[LDA] wurtzite GaN with 2.08% of the anions replaced by As, stress-free, Ga48N47As cell (remark: not checked against measurements): clamped static relative permittivity perpendicular to the c axis = 9.97, κ33 (static, fixed strain) = 11.03
[r2SCAN+rVV10] NF3 adsorbed on bare monoclinic HfO2(-111), coverage 0.76 per nm², intact (remark: at best metastable, as a reacted form is lower in r2SCAN+rVV10): slab deformation energy = 0.01 eV, energy cost of distorting the adsorbate from its free geometry to its adsorbed geometry = 0.02 eV, interaction energy of adsorbate and substrate frozen in their adsorbed geometries = -0.54 eV, nonlocal dispersion contribution to the adsorption energy = -0.21 eV, zero-point energy change upon adsorption (ΔZPE) = 0.04 eV, highest normal-mode wavenumber of the adsorbate in the harmonic approximation = 1078 cm-1